DFT results

Within r2SCANh, rutile HfO2 [P42/mnm] is found to have a computed direct band gap of 5.389 eV. When HfO2 (phase not stated) is measured, the smallest direct gap is 5.9 eV.

Within PBEsol, NbO$_4$W [Cmmm] (-2.4% uniaxial strain along [100], other dimensions held) is found to have an energy difference ΔE with respect to the unstrained lattice of 14.45 meV per atom and a uniaxial stress σ (positive in tension) of -17.75 GPa.

Within HSE06@PBE, an atomically thin sheet of Bi$_5$SbSeTe$_8$ (-1% biaxial strain in its plane) is found to have an ionization energy of 5.5 eV.

D022 NbAl3 [I4/mmm] (+1.5% biaxial strain in the (001) plane) was studied in PBEsol, where its volume equals 16 Å3/atom.

Within PW91, C$_2$CrTa$_2$ [R$\bar{3}$m] (remark: doubtful: it includes the strain energy of another functional's geometry) is found to have an E$_{form}$ of -0.3 eV per atom.

Within rigid-ion Morse (force field), GeO$_{16}$TiZr$_6$ [C2] (-3.6% biaxial strain in the (001) plane) (remark: doubtful: the cell isn't fully relaxed) is found to have an energy difference ΔE with respect to the unstrained lattice of 41.92 meV per atom and a mean biaxial stress (tension positive) of -16.08 GPa.

Pb$_6$S$_3$SeTe$_2$ [C2/m] (+1% biaxial strain in the (100) plane, other dimensions held) was studied in PBE, where its computed direct band gap equals 0.633 eV.

HfSn3O8 [Cmmm] (-0.5% biaxial strain in the (001) plane) was studied in PBE, where its computed direct band gap equals 1.671 eV.

A15 GeV$_3$ (-1.5% biaxial strain in the (001) plane) was studied in LDA, where its density equals 7.454 g/cm^3, its average nearest-neighbor distance equals 2.345 Å, its shortest Ge–neighbor distance in the first coordination shell equals 2.587 Å, its d$_{max}$ from Ge to its first coordination shell equals 2.622 Å and its out-of-plane strain normal to (001) equals 1.982 %.

F$_3$Fe$_3$NO$_4$ [R3] was studied in r2SCAN, where its largest atomic spin magnetic moment equals 3.630 Bohr magnetons.

FeMnO$_6$Sr$_2$ [P4/mmm] (+1.6% biaxial strain in the (100) plane) was studied in PW91, where its mean density of states in a window of roughly ±0.2 eV centred on E$_F$ equals 0.217 states/eV per atom, its spin polarization around the Fermi energy equals 40.49 %, its largest atomic spin magnetic moment equals 3.100 Bohr magnetons, its energy difference ΔE with respect to the unstrained lattice equals 5.792 meV per atom and its mean biaxial stress (tension positive) equals 4.885 GPa.

As$_3$B$_2$Sc [P$\bar{3}$m1] (at 4.5 GPa) was studied in LDA, where its mean density of states in a window of roughly ±0.4 eV centred on E$_F$ equals 0.502 states/eV per atom.

Within rSCAN, AgIrMoW [Pmm2] is found to have a computed electronic band gap of 0.0 eV.

Heusler MnNi$_2$Sn (+0.8% biaxial strain in the (111) plane) was studied in BLYP, where its computed electronic band gap equals 0.0 eV.

Within r2SCAN, NbO$_6$Sr$_2$Ti [P4/mmm] is found to have a mean density of states in a window of roughly ±0.2 eV centred on E$_F$ of 0.203 states/eV per atom.

Al4N2PAs [Imm2] was studied in PBE+D3(BJ) (remark: doubtful), where its mean density of states in a window of roughly ±0.2 eV centred on E$_F$ equals 0.026 states/eV per atom.

Within revPBE, Au$_2$MgSnY$_2$ [P3m1] is found to have an E$_{form}$ of -0.7 eV per atom.

F$_3$Li$_2$Na [P2/m] (+1% biaxial strain in the (010) plane, other dimensions held) was studied in PBE, where its electron effective mass equals 0.72 m_0.

Within PBE, AlSc$_3$ [P6$_3$/mmc] is found to have a volume of 22 Å3/atom.

GeIn$_4$Te$_7$ [P$\bar{3}$m1] was studied in rev-vdW-DF2, where its mean density of states in a window of roughly ±0.4 eV centred on E$_F$ equals 0.389 states/eV per atom.

Within PBEsol, GeNiPtSi [P2$_1$] is found to have a cell length a of 4.918 Å, a lattice constant b of 4.546 Å, a cell parameter along the c axis of 5.019 Å, a density of 10.65 g/cm^3, an average nearest-neighbor distance of 2.399 Å and a β angle of the conventional unit cell of 99.87 °.

Within PBE, an atomically thin sheet of Br$_6$CrFe (-0.8% biaxial strain in its plane) (remark: not the ground state) is found to have a magnetic moment of 1.0 Bohr magnetons per atom.

Al$_4$AsGaP$_4$ [R3m] (at 2 GPa) was studied in r2SCAN, where its volumetric change equals -2.179 %.

Within HSE06, MgCuP [Pnma] (+2% biaxial strain in the (100) plane) is found to have a computed electronic band gap of 0.6 eV.

Within MACE-MPA-0+D3(BJ) (machine-learned potential), MgO$_6$Zn$_5$ [Cm] is found to have an isotropic shear modulus μ (Hill approximation) of 39.86 GPa and a Hill Young's modulus E$_H$ of 109.1 GPa.

CdHgIn2Al2O8 [Pm] (-0.8% biaxial strain in the (001) plane) was studied in PBE, where its cell length a equals 5.758 Å, its lattice constant b equals 3.325 Å, its cell parameter along the c axis equals 9.463 Å, its density equals 6.782 g/cm^3, its average nearest-neighbor distance equals 2.018 Å and its shortest In–neighbor distance in the first coordination shell equals 2.174 Å.

Ag$_3$CuIn$_2$Sn$_2$ [Pm] was studied in PBE, where its E$_{form}$ equals 0.0 eV per atom.

Within MACE-MPA-0 (machine-learned potential), HfO$_6$Pb$_2$Zr [R3m] is found to have a c$_{44}$ of 46.88 GPa.

Bi$_2$Te$_3$ [Pnma] was studied in HSE06@PBE, where its computed electronic band gap equals 0.7 eV. When Bi2Te3 (rhombohedral) is measured, the band gap is 0.15 eV (approximate).

Within PBEsol, Nb2VCN2 [P-3m1] (remark: doubtful: it includes the strain energy of another functional's geometry) is found to have an E$_{form}$ of -1.0 eV per atom.

NbReS$_2$Se$_2$ [P3m1] was studied in LDA, where its magnetic moment equals 0.0 Bohr magnetons per atom.

CsRbGe2Cl6 [P4/mmm] was studied in PBEsol, where its computed electronic band gap equals 0.5 eV.